Task: estimate the PBEsol result for Hf8Ti4OsRu3 (I4/mmm).
Answer: near-Fermi-level density of states (DOS, window half-width ≈ 0.4 eV) 1.148 states/eV per atom

Task: estimate the r2SCAN result for a neutral Ge vacancy (site 4 of 8) in Y4FeGe8 (Pmm2) (26-atom cell).
Answer: maximum displacement of a host atom from its unrelaxed position 0.113 Å

Q: What does r2SCAN+D3(BJ) give for a sheet of TiP2O6F2 (P-3m1) (1 layer)?
A: The cleaving energy is 0.3 J/m².

Q: What does SevenNet-l3i5 (machine-learned potential) give for Sm substituting for Ce (SmCe) in intermetallic CeMnNi$_4$ (F$\bar{4}$3m) (1 in 4)?
A: The ΔE$_{sub}$ is 0.4 eV.

Task: estimate the HSE06 result for the intermetallic YTi$_2$Ga$_2$(1 0 0) surface (I4/mmm) (8.0 Å film).
Answer: vacuum work function 3.6 eV

Q: What does r2SCAN give for W$_2$Fe$_3$V$_3$Zr$_2$Hf$_2$ (R3m)?
A: The ρ is 10.49 g/cm³, the average nearest-neighbor distance ⟨d$_{NN}$⟩ is 2.704 Å, the lattice constant a is 5.148 Å, the c is 50.81 Å, the average distance from Zr to its 16 nearest neighbors is 3.060 Å and the average distance from Hf to its 16 nearest neighbors is 3.059 Å.

Q: What does r2SCAN give for Pd substituting for Rh in K4RhO5 (I4) (1 in 4) (remark: doubtful: two programs disagree under PBEsol)?
A: The net spin magnetisation per cell is 11 Bohr magnetons.

Task: estimate the r2SCAN+D3(BJ) result for a neutral Na vacancy (VNa) in sodium peroxide (Cmce) (32-atom cell, O-rich).
Answer: formation energy E$_f$ 0.6 eV